DFT results

We ran HSE06+D3 on Bi6Se2S4Te3 (Cm) and found that its density ρ is 7.224 g/cm³, its mean nearest-neighbour (NN) spacing is 2.893 Å, its unit cell dimension a is 7.186 Å, its lattice parameter b is 12.45 Å, its lattice constant c is 10.16 Å and its lattice angle β of the conventional cell is 103.6 degrees.